Crystal, System, Method, Remark, Anharmonic vibrational frequency in the Morse approximation [cm^-1]
α-cristobalite SiO2(101) with 4.9 single silanols per nm², "band of the O-H stretch of weakly hydrogen-bonded OH bonded to Si (the higher in wavenumber of 2 such; one mode per cell) at the reacting site before the step O-HfI3* + NH3 → O-HfI2(NH2)* + HI (earlier: HfI4 binds at O-H and loses I as HI), 1.6 nm² cell", r2SCAN+rVV10, such values missed their lab check in r2SCAN+rVV10; rough for a hydrogen-bonded group, 3590